DFT-HSE06 predicts that Ag₂AsOF₅ (Imm2) (biaxially strained by +2% in the (001) plane) has a lattice constant a of 6.476 Å, a lattice parameter b of 8.004 Å, a c-axis length of 6.366 Å, a density ρ of 4.043 g/cm3, an average nearest-neighbor distance of 1.863 Å and a shortest center-to-vertex distance in the F coordination polyhedron of 1.770 Å.